Mn2VO5 in Pnma by r2SCAN+U → magnetization M 0.50 μB per atom